DFT results

amorphous In-Zn-O with In:Zn = 5:1, In atom (bonded to 6 O and 1 H; to 6 O without the defect; 2.28 Å from the defect) at an O vacancy holding two H (charge 0; as two H on metals; the missing O was bonded to 2 In and 1 Zn; nearest metals Zn at 1.9 Å, In at 2.2 Å, In at 2.4 Å, Zn at 3.2 Å and In at 3.4 Å) by HSE06 on r²SCAN geometries (remark: such values missed their lab check, which had only other elements; a learned potential made the glass; the structure isn't a minimum in HSE06) -> ¹¹⁵In C_Q -299 MHz
amorphous In-Zn-O with In:Zn = 2:1, In atom (bonded to 5 O; 3.55 Å from the defect) at interstitial H (charge -1; as H on metal; nearest metals In at 1.8 Å, In at 1.8 Å, In at 3.2 Å, In at 3.5 Å and In at 3.6 Å) by r2SCAN (remark: such values missed their lab check, which had only other elements; a learned potential made the glass; usually not the lowest form at this charge; includes a lasting rearrangement of the glass) -> ¹¹⁵In C_Q 106 MHz, EFG tensor asymmetry 0.60
amorphous In-Ga oxide (In:Ga = 2:1), In atom (bonded to 5 O; to 6 O without the defect; 2.24 Å from the defect) at an O vacancy (charge 0; the missing O was bonded to 3 In; nearest metals In at 1.7 Å, In at 2.0 Å, In at 2.2 Å, In at 3.2 Å and In at 3.3 Å) by LAK on r²SCAN geometries (remark: such values missed their lab check, which had only other elements; a learned potential made the glass; the sign means little, as η is near 1) -> ¹¹⁵In C_Q -222 MHz
amorphous In-Ga-O with In:Ga = 3:1, In atom (neighbours O at 2.12, 2.15, 2.21, 2.34, 2.48 and 2.61 Å; H at 1.87 Å; nearest metal In at 3.28 Å; 1.87 Å from the defect) at an O vacancy holding two H (charge 0; as two H on metals; the missing O was bonded to 3 In and 1 Ga; nearest metals In at 2.1 Å, Ga at 2.2 Å, In at 2.3 Å, In at 2.4 Å and In at 3.3 Å) by HSE06 on r²SCAN geometries (remark: such values missed their lab check, which had only other elements; a learned potential made the glass) -> ¹¹⁵In C_Q -236 MHz, EFG tensor asymmetry 0.40